Simulation summary

compound & space group & theory & result \\
\hline
ZrTaNb$_2$ & Fm$\bar{3}$m, No. 225 & DFT (r2SCAN) & Im ε$_{inter}$ at ħω = 3 eV 17; Im ε$_{inter}$ at ħω = 5 eV 16 \\
Ta$_2$Ir$_3$B$_5$ & Imm2, No. 44 & DFT (r2SCAN) & Im ε$_{inter}$ at ħω = 3 eV 18; Im ε$_{inter}$ at ħω = 5 eV 11 \\
BaPdAgSb$_2$ & P4/nmm, No. 129 & r²SCAN+rVV10 & Im ε$_{inter}$ at ħω = 0.5 eV 78; Im ε$_{inter}$ at ħω = 0.75 eV 44; Im ε$_{inter}$ at ħω = 1 eV 22; Im ε$_{inter}$ at ħω = 1.25 eV 10; Im ε$_{inter}$ at ħω = 1.5 eV 7.7; Im ε$_{inter}$ at ħω = 2 eV 5.7 \\
Pd$_8$In$_2$Bi & C2/m, No. 12 & DFT (r2SCAN) & Im ε$_{inter}$ at ħω = 3 eV 10; Im ε$_{inter}$ at ħω = 5 eV 6.2 \\
SrW2Si2C & P4/mmm & DFT (r2SCAN) & Im ε$_{inter}$ at ħω = 3 eV 13; Im ε$_{inter}$ at ħω = 5 eV 9.2 \\
Y$_2$Au$_6$Zn & P$\bar{3}$m1, No. 164 & DFT (r2SCAN) & Im ε$_{inter}$ at ħω = 3 eV 4.0; Im ε$_{inter}$ at ħω = 5 eV 8.2 \\
K2Tl2Te2S & C2/m & r²SCAN+rVV10 & Im ε$_{inter}$ at ħω = 0.5 eV 13; Im ε$_{inter}$ at ħω = 0.75 eV 13; Im ε$_{inter}$ at ħω = 1 eV 18; Im ε$_{inter}$ at ħω = 1.25 eV 12; Im ε$_{inter}$ at ħω = 1.5 eV 7.0; Im ε$_{inter}$ at ħω = 2 eV 3.7 \\
Ta$_5$W & C2/m, No. 12 & DFT (r2SCAN) & Im ε$_{inter}$ at ħω = 0.5 eV 69; Im ε$_{inter}$ at ħω = 0.75 eV 42; Im ε$_{inter}$ at ħω = 1 eV 18; Im ε$_{inter}$ at ħω = 1.25 eV 11; Im ε$_{inter}$ at ħω = 1.5 eV 9.3; Im ε$_{inter}$ at ħω = 2 eV 11 \\
Y5Ir2Ag2 & Cmce & DFT (r2SCAN) & Im ε$_{inter}$ at ħω = 0.5 eV 66; Im ε$_{inter}$ at ħω = 0.75 eV 45; Im ε$_{inter}$ at ħω = 1 eV 34; Im ε$_{inter}$ at ħω = 1.25 eV 26; Im ε$_{inter}$ at ħω = 1.5 eV 24; Im ε$_{inter}$ at ħω = 2 eV 17 \\
Co$_5$Ga$_3$ & Cmmm, No. 65 & DFT (r2SCAN) & Im ε$_{inter}$ at ħω = 0.5 eV 42; Im ε$_{inter}$ at ħω = 0.75 eV 28; Im ε$_{inter}$ at ħω = 1 eV 37; Im ε$_{inter}$ at ħω = 1.25 eV 33; Im ε$_{inter}$ at ħω = 1.5 eV 22; Im ε$_{inter}$ at ħω = 2 eV 13 \\
TaIrSi & P2$_1$/m, No. 11 & DFT (r2SCAN) & Im ε$_{inter}$ at ħω = 0.5 eV 36; Im ε$_{inter}$ at ħω = 0.75 eV 24; Im ε$_{inter}$ at ħω = 1 eV 20; Im ε$_{inter}$ at ħω = 1.25 eV 22; Im ε$_{inter}$ at ħω = 1.5 eV 23; Im ε$_{inter}$ at ħω = 2 eV 25 \\
PdSnSe$_4$ & P2/m, No. 10 & r²SCAN+rVV10 & Im ε$_{inter}$ at ħω = 3 eV 10; Im ε$_{inter}$ at ħω = 5 eV 6.7 \\
MgTaCoIr & F$\bar{4}$3m, No. 216 & DFT (r2SCAN) & Im ε$_{inter}$ at ħω = 0.5 eV 34; Im ε$_{inter}$ at ħω = 0.75 eV 30; Im ε$_{inter}$ at ħω = 1 eV 21; Im ε$_{inter}$ at ħω = 1.25 eV 17; Im ε$_{inter}$ at ħω = 1.5 eV 15; Im ε$_{inter}$ at ħω = 2 eV 19 \\
FePd2Au & P4/mmm & DFT (r2SCAN) & Im ε$_{inter}$ at ħω = 3 eV 12; Im ε$_{inter}$ at ħω = 5 eV 5.1 \\
HfTi$_2$NbN$_4$ & P2/m, No. 10 & DFT (r2SCAN) & Im ε$_{inter}$ at ħω = 0.5 eV 108; Im ε$_{inter}$ at ħω = 0.75 eV 40; Im ε$_{inter}$ at ħω = 1 eV 16; Im ε$_{inter}$ at ħω = 1.25 eV 9.7; Im ε$_{inter}$ at ħω = 1.5 eV 6.9; Im ε$_{inter}$ at ħω = 2 eV 3.1 \\
Hf$_4$ZrN$_6$ & Cmcm, No. 63 & DFT (r2SCAN) & Im ε$_{inter}$ at ħω = 0.5 eV 31; Im ε$_{inter}$ at ħω = 0.75 eV 24; Im ε$_{inter}$ at ħω = 1 eV 16; Im ε$_{inter}$ at ħω = 1.25 eV 11; Im ε$_{inter}$ at ħω = 1.5 eV 4.8; Im ε$_{inter}$ at ħω = 2 eV 2.2 \\
BaAg$_2$Al & P6$_3$/mmc, No. 194 & DFT (r2SCAN) & Im ε$_{inter}$ at ħω = 3 eV 3.6; Im ε$_{inter}$ at ħω = 5 eV 3.9 \\
BaAgS$_2$ & P4/mmm, No. 123 & r²SCAN+rVV10 & Im ε$_{inter}$ at ħω = 3 eV 1.3; Im ε$_{inter}$ at ħω = 5 eV 3.2 \\
Sc$_5$Pd$_4$Si$_6$ & Immm, No. 71 & DFT (r2SCAN) & Im ε$_{inter}$ at ħω = 3 eV 15; Im ε$_{inter}$ at ħω = 5 eV 8.5 \\
Sr$_3$Mg$_4$Ga$_4$ & Immm, No. 71 & DFT (r2SCAN) & Im ε$_{inter}$ at ħω = 3 eV 9.5; Im ε$_{inter}$ at ħω = 5 eV 4.1 \\
Sr2Pt4InAl3 & P-4m2 & DFT (r2SCAN) & Im ε$_{inter}$ at ħω = 3 eV 5.3; Im ε$_{inter}$ at ħω = 5 eV 4.8 \\
CaCu3Zn2 & P6/mmm & DFT (r2SCAN) & Im ε$_{inter}$ at ħω = 3 eV 4.9; Im ε$_{inter}$ at ħω = 5 eV 4.7 \\
Zr5TaC6 & C2/m & DFT (r2SCAN) & Im ε$_{inter}$ at ħω = 3 eV 12; Im ε$_{inter}$ at ħω = 5 eV 11 \\
ScNb$_4$Mn$_5$ & P4/mmm, No. 123 & DFT (r2SCAN) & Im ε$_{inter}$ at ħω = 3 eV 22; Im ε$_{inter}$ at ħω = 5 eV 13 \\